We ran SevenNet-0 (machine-learned potential) on CdZnSeTe [P3m1, no. 156] (+0.8% uniaxial strain along [11-20]) and found that its minimum optical phonon frequency ω_min at the Γ point (imaginary modes negative) is 39.66 1/cm.
We ran PBEsol on a freestanding sheet of MoTe₂ (+4% biaxial strain in its plane) and found that its minimum optical phonon frequency ω_min at the Γ point (imaginary modes negative) is 115.5 1/cm.